DFT results

SrCu₂Sb₂ [P-3m1, #164]; DFT (r2SCAN); electronic DOS in a window of about ±0.2 eV centered on the Fermi energy 0.455 states/eV per atom
L12 La₃In [Pm-3m, #221], (110) in-plane biaxial strain of -2%; DFT-PBE; electronic DOS in a window of about ±0.2 eV centered on the Fermi energy 1.410 states/eV per atom; E(ε) − E(0) 5.743 meV atom⁻¹; average in-plane stress (σ_xx + σ_yy)/2 (tensile > 0) -1.509 GPa
Au3Zn3Ga2 [Amm2], on the lattice of Cd3Zn3Ga2; rev-vdW-DF2 (remark: doubtful); electronic DOS in a window of about ±0.2 eV centered on the Fermi energy 0.262 states/eV per atom
Cr₂CGe MAX phase [P6₃/mmc, #194]; rVV10; electronic DOS in a window of about ±0.2 eV centered on the Fermi energy 0.973 states/eV per atom
WTiO₄ [P-4m2, #115]; DFT-PBE; electronic DOS in a window of about ±0.2 eV centered on the Fermi energy 1.085 states/eV per atom; near-E_F spin polarization 33.01 %; largest on-site spin moment 0.341 μ_B
MgHfNb2 [Pmm2], at 8 GPa; revPBE; electronic DOS in a window of about ±0.2 eV centered on the Fermi energy 1.065 states/eV per atom
Zr₄HfCN₄ [R3m, #160]; DFT-PBE; electronic DOS in a window of about ±0.2 eV centered on the Fermi energy 0.316 states/eV per atom
Cr₂CO [R-3m, #166]; DFT-PBE (remark: not the ground state); electronic DOS in a window of about ±0.2 eV centered on the Fermi energy 0.915 states/eV per atom; Fermi-surface average of v_F 1.929 10⁵ m/s; near-E_F spin polarization 66.30 %; largest on-site spin moment 1.484 μ_B
AgLiTa₂S₆ [Cmmm, #65]; rev-vdW-DF2; electronic DOS in a window of about ±0.2 eV centered on the Fermi energy 0.223 states/eV per atom
Ag₆GaBi [Pmm2, #25], (001) in-plane biaxial strain of -0.75%; DFT-PBE; electronic DOS in a window of about ±0.2 eV centered on the Fermi energy 0.303 states/eV per atom; average in-plane stress (σ_xx + σ_yy)/2 (tensile > 0) -0.664 GPa
tin [R-3, #148]; revTPSS; electronic DOS in a window of about ±0.2 eV centered on the Fermi energy 0.213 states/eV per atom
Li₃Ag₃PAs [P3m1, #156]; rSCAN; electronic DOS in a window of about ±0.2 eV centered on the Fermi energy 0.025 states/eV per atom
TiBiRu₂O₆ [R3, #146], (11-20) in-plane biaxial strain of +3%; vdW-DF-cx; electronic DOS in a window of about ±0.2 eV centered on the Fermi energy 0.523 states/eV per atom; near-E_F spin polarization -41.28 %; largest on-site spin moment 0.395 μ_B
Sc₂TaNbSe₆ [R3, #146], (0001) in-plane biaxial strain of +3%; DFT (r2SCAN); electronic DOS in a window of about ±0.2 eV centered on the Fermi energy 0.533 states/eV per atom
NbCrRu₂N₄ [P3m1, #156]; DFT-PBEsol; electronic DOS in a window of about ±0.2 eV centered on the Fermi energy 0.816 states/eV per atom; near-E_F spin polarization 27.64 %; largest on-site spin moment 1.571 μ_B
W₃Ag [P2/m, #10], -3% [010] uniaxial strain; DFT-PBE; electronic DOS in a window of about ±0.2 eV centered on the Fermi energy 0.617 states/eV per atom; E(ε) − E(0) 5.657 meV atom⁻¹; axial stress under uniaxial loading (tensile positive) -3.464 GPa
TiSnTe₄ [P2/m, #10], uniaxial ε_[010] = +2%, ε_⊥ = 0; r2SCAN+D3(BJ)-ATM; electronic DOS in a window of about ±0.2 eV centered on the Fermi energy 0.405 states/eV per atom; E(ε) − E(0) 3.024 meV atom⁻¹; axial stress under uniaxial loading (tensile positive) 1.500 GPa
Zr₃NbC₄ [R-3m, #166], +1.2% [1-100] uniaxial strain; DFT-PBE; electronic DOS in a window of about ±0.2 eV centered on the Fermi energy 0.272 states/eV per atom; E(ε) − E(0) 2.196 meV atom⁻¹; axial stress under uniaxial loading (tensile positive) 4.814 GPa
PbVO2S [P4/mmm]; DFT-PBE; electronic DOS in a window of about ±0.2 eV centered on the Fermi energy 0.309 states/eV per atom; near-E_F spin polarization 84.70 %; largest on-site spin moment 1.064 μ_B
GeSi₄C₄Sn [R3m, #160], (0001)-plane biaxial strain: +1.6%, cell clamped out of plane; GFN1-xTB (tight binding); electronic DOS in a window of about ±0.2 eV centered on the Fermi energy 0.087 states/eV per atom
Ni₂AuAg [Pmm2, #25], -2% [100] uniaxial strain; DFT-PBEsol; electronic DOS in a window of about ±0.2 eV centered on the Fermi energy 1.169 states/eV per atom; Fermi-surface average of v_F 2.373 10⁵ m/s; near-E_F spin polarization -57.40 %; largest on-site spin moment 0.334 μ_B; E(ε) − E(0) 3.054 meV atom⁻¹; axial stress under uniaxial loading (tensile positive) -3.644 GPa
Ru₂Ni₂CuAl₅ [P2/m, #10], -2.4% [001] uniaxial strain; DFT-PBEsol; electronic DOS in a window of about ±0.2 eV centered on the Fermi energy 0.364 states/eV per atom; E(ε) − E(0) 4.681 meV atom⁻¹
iron palladium [P6₃/mmc, #194], (0001)-plane biaxial strain: +2%, cell clamped out of plane; DFT-PBEsol; electronic DOS in a window of about ±0.2 eV centered on the Fermi energy 0.842 states/eV per atom; Fermi-surface average of v_F 3.483 10⁵ m/s; near-E_F spin polarization -65.21 %; largest on-site spin moment 2.911 μ_B; average in-plane stress (σ_xx + σ_yy)/2 (tensile > 0) 7.986 GPa [measured: unstrained FePd (CuAu (L1_0) type, ordered, P4/mmm): ordered moment = 2.9 μB (for Fe, extrapolated to 0 K, neutron diffraction and magnetization)]
palladium silicide [P6₃/mmc, #194], at 4.5 gigapascals; AM05; electronic DOS in a window of about ±0.2 eV centered on the Fermi energy 0.436 states/eV per atom
Nb [Im-3m], at 6 GPa; vdW-DF-cx; electronic DOS in a window of about ±0.2 eV centered on the Fermi energy 1.430 states/eV per atom; Fermi-surface average of v_F 5.901 10⁵ m/s
ScTaB₂ [Pmn2₁, #31]; DFT (LDA); electronic DOS in a window of about ±0.2 eV centered on the Fermi energy 0.518 states/eV per atom
WGeSi [Cm, #8], +1% [010] uniaxial strain; DFT (r2SCAN); electronic DOS in a window of about ±0.2 eV centered on the Fermi energy 0.108 states/eV per atom; E(ε) − E(0) 1.782 meV atom⁻¹; axial stress under uniaxial loading (tensile positive) 4.202 GPa
Sn2SbTaO6 [P4/mmm], at 8 GPa; DFT (r2SCAN); electronic DOS in a window of about ±0.2 eV centered on the Fermi energy 0.220 states/eV per atom
Li2AgSn [F-43m]; DFT (LDA); electronic DOS in a window of about ±0.2 eV centered on the Fermi energy 0.262 states/eV per atom; Fermi-surface average of v_F 10.14 10⁵ m/s
Ti₂CTe₂ [I4/mmm, #139]; DFT (r2SCAN); electronic DOS in a window of about ±0.2 eV centered on the Fermi energy 0.719 states/eV per atom
LiPd₂Sn [Fm-3m, #225]; DFT-PBEsol; electronic DOS in a window of about ±0.2 eV centered on the Fermi energy 0.396 states/eV per atom; Fermi-surface average of v_F 8.711 10⁵ m/s; G_H 24.34 GPa; Young's modulus E in the Hill approximation 68.59 GPa; C11 130.9 GPa; C12 122.7 GPa
IrAgCdSn [P21], -0.8% biaxial strain in the (100) plane; revPBE; electronic DOS in a window of about ±0.2 eV centered on the Fermi energy 0.251 states/eV per atom